DFT results

Formula & Space group & Theory & Heat of formation [eV atom⁻¹] \\
\hline
AgAsIn2Se2 & I-4m2 & LDA & -0.30 \\